First-principles data

spin-polarized r2SCAN+rVV10 on geometries relaxed without spin gives a short-circuited RuAl(110)/Hf0.5Zr0.5O2(001)/RuAl(110) capacitor with a ferroelectric Pca2_1 film (8 cation planes thick, ordered alloy, CsCl-type RuAl strained to fit the film, abrupt single-domain model, polarization counted from cubic fluorite, with 1 O added for each outermost cation at its top interface, at the bottom electrode) (remark: the same calculation in r2SCAN+rVV10 missed its lab check; an electrode reconstructed; includes any change in the interface's bonding) a ΔΦB for electrons (P away from electrode − P toward electrode) of -0.14 eV.
PBEsol with a finer k-mesh on r2SCAN+rVV10 geometries gives a shorted capacitor of polar (Pca21) Hf0.5Zr0.5O2 (111) between Pt(111) electrodes (6 cation planes thick, ordered alloy, fcc Pt strained to fit the film, abrupt single-domain model, polarization counted from cubic fluorite, with Ta in place of all the outermost cations and 1/2 O added for each outermost cation at its top interface, at the top electrode) (remark: the same calculation in r2SCAN+rVV10 missed its lab check; an electrode reconstructed; includes any change in the interface's bonding) a ΔΦB for electrons (P away from electrode − P toward electrode) of -0.20 eV.